Computed values

- ZrO2(-111) (monoclinic, hydroxylated, bridging OH at 4.5 nm⁻²), Cl atom (in Cl2HSi; bonded to Si) of reacted SiHCl3 (split into Cl2HSi (on O and Zr) and Cl (on Zr)), at a coverage of 0.75/nm²: HSE06 ΔSCF on r2SCAN+rVV10 geometries (remark: its lab check passed, but had no case like this; other products may be lower) core-level Cl 2p3/2 binding energy (from the vacuum level of the adsorbate-free surface, calibrated to one measured line) 203.13 eV
- amorphous ternary oxide containing indium and zinc in a mole ratio of 1 to 3, Zn atom (bonded to 5 O; to 4 O without the defect; 3.64 Å from the defect) at an O vacancy holding one H (charge +1; as H on metal; the missing O was bonded to 2 In and 2 Zn; nearest metals Zn at 1.8 Å, In at 2.2 Å, In at 2.4 Å, Zn at 2.6 Å and Zn at 3.0 Å): HSE06 on r2SCAN geometries (remark: such values missed their lab check; a learned potential made the glass) quadrupole coupling C_Q of ⁶⁷Zn -19.0 MHz
- a-InGaZnO (In:Ga:Zn = 10:1:1), In atom (bonded to 6 O; to 5 O without the defect; 2.68 Å from the defect) at interstitial H (charge -1; as a hydroxyl; nearest metals Zn at 2.5 Å, In at 2.6 Å, In at 2.7 Å, In at 3.4 Å and In at 3.6 Å): r2SCAN (remark: such values missed their lab check, which had only other elements; a learned potential made the glass; it may ionize in a larger cell; metals trap two of the electrons, and in HSE06 such forms are almost never as stable as charge +1; includes a lasting rearrangement of the glass) quadrupole coupling C_Q of ¹¹⁵In -296 MHz, field-gradient asymmetry η 0.40
- the gas-phase dissociation SO2(OH) → SO(OH) + O: B2GP-PLYP-D3(BJ)//ωB97X-D3(BJ) (remark: not checked against measurements) bond dissociation energy at 0 K 3.68 eV